rock-salt MgS, $\mathrm{O_{S}}$ defect | r2SCAN with HSE06 band edges | (+/0) thermodynamic transition level above the valence band edge 0.07 eV | (+/0) thermodynamic transition level below the conduction band edge 3.73 eV